Formula; Case; Method; Effective coordination number of Al; Mean bond length of Al [Å]; Effective coordination number of Mg; Mean bond length of Mg [Å]; Effective coordination number of Hf; Mean bond length of Hf [Å]
Mg-Hf co-doped h-BN-like AlN (8.33% Mg, 8.33% Hf of cation sites), constrained to be planar; -1% biaxial strain relative to the wurtzite phase's (0001) plane, one Al40Mg4Hf4N48 SQS cell; r²SCAN+rVV10; 3.4; 1.812; 3.9; 1.961; 4.1; 1.997